When KNaTe [#189] is calculated with r²SCAN+D4, the calculated band gap is 2.36 eV.

We ran r²SCAN on PtAu [P4/nmm] (4 + 4 superlattice) and found that its mass density is 19.88 g/cc, its mean NN distance is 2.800 Å, its unit-cell parameter a is 2.834 Å, its cell length c is 16.31 Å, its mean bond length at the Au site for 12-fold coordination is 2.895 Å and its mean bond length at the Pt site for 12-fold coordination is 2.807 Å.

We ran MACE-MPA-0 (machine-learned potential) on SrLa [#129] and found that its Voigt–Reuss–Hill shear modulus is 11.31 GPa, its E<sub>VRH</sub> is 28.68 GPa, its C<sub>11</sub> is 43.19 GPa, its C<sub>12</sub> is -0.08 GPa, its C<sub>13</sub> is 15.69 GPa and its C<sub>33</sub> is 38.22 GPa.

When barium metavanadate [#12] is calculated with GGA-PBEsol, the mass density is 3.475 g/cc, the mean NN distance is 1.813 Å, the unit-cell parameter a is 11.70 Å, the unit cell dimension b is 3.732 Å, the cell length c is 7.457 Å and the interaxial angle β in the conventional cell is 100.3 deg.

When titanium(IV) oxide [#205] (at the lattice parameters of GeO<sub>2</sub>) is calculated with PBEsol+U, the average ε<sub>∞</sub> is 7.891, the direction-averaged n(0) is 2.809 and the birefringence Δn (n<sub>e</sub> − n<sub>o</sub>) is 0.000. In the lab, unstrained TiO2 (anatase, I41/amd) shows a refractive index of 2.554 (at 589 nm). In the lab, unstrained TiO2 (rutile, P42/mnm) shows an electronic permittivity of 7.37 (weighted mean over directions) and a size of the birefringence of 0.287 (visible).

When SrCa<sub>2</sub>Au [#99] is calculated with r²SCAN+SOC, the mean atomic volume is 34.9 Å³/atom.

We ran r²SCAN on CaMg<sub>2</sub>NP [#123] and found that its hole effective mass (harmonic mean over directions) is 0.203 m0.

We ran r²SCAN on Sc<sub>2</sub>TaRu<sub>3</sub>Si<sub>3</sub> [#38] and found that its average DOS within approximately ±0.2 eV of the Fermi level is 0.378 states/eV per atom.

When PtPdNi<sub>2</sub>Si<sub>2</sub> [#99] is calculated with HSE, the average DOS within approximately ±0.2 eV of the Fermi level is 0.101 states/eV per atom, the Voigt–Reuss–Hill shear modulus is 82.30 GPa, the E<sub>VRH</sub> is 219.5 GPa, the C<sub>11</sub> is 276.2 GPa, the C<sub>12</sub> is 197.8 GPa and the C<sub>13</sub> is 162.0 GPa.

We ran GGA-PBEsol on aluminium orthophosphate [#4] (ε<sub>biax</sub> = +2.4% in the (001) plane) (remark: without LO-TO splitting) and found that its ω<sub>max</sub>(Γ) is 1243 cm^-1.

We ran PET-MAD-S 1.6 (machine-learned potential) on SrGeBr<sub>6</sub> [#225] and found that its ΔH<sub>f</sub> is -1.14 eV atom⁻¹.

When cubic spinel zinc orthosilicate is calculated with PBEsol+U+SOC (remark: without LO-TO splitting), the ω<sub>max</sub>(Γ) is 807 cm^-1.

We ran GFN1-xTB (tight binding) on Al<sub>6</sub>P<sub>5</sub>As [#21] (uniaxial [010] strain of +0.8%) and found that its mean atomic volume is 21.5 Å³/atom.

When La<sub>2</sub>LiCuSi<sub>2</sub> [#187] is calculated with r²SCAN+D4, the average DOS within approximately ±0.2 eV of the Fermi level is 0.147 states/eV per atom.

We ran SevenNet-l3i5 (machine-learned potential) on CaBiBO<sub>4</sub> [#12] and found that its ΔH<sub>f</sub> is -2.20 eV atom⁻¹.

When NaFeO<sub>6</sub>Cl [#149] is calculated with AM05, the ΔH<sub>f</sub> is -0.51 eV atom⁻¹.